First-principles data

PBEsol gives the band of the Si-O stretch of O bonded to Mo and Si (mixed with the antisymmetric Mo-O stretch of O bonded to Mo and Si; one mode per cell) at the reacting site after the step O-H* + O-MoOCl3* → (O)2MoOCl2* + HCl (earlier: MoOCl4 binds at O-H and loses Cl as HCl) on amorphous SiO2 with 4.1 OH per nm² (1.5 nm² cell) (remark: not checked against measurements; one small patch, and a learned potential made the glass; another conformer than in r2SCAN+rVV10; the product may have lower forms; rough, from few k-points) an IR band intensity per simulation cell (sum over both field directions parallel to the surface) of 610 km/mol.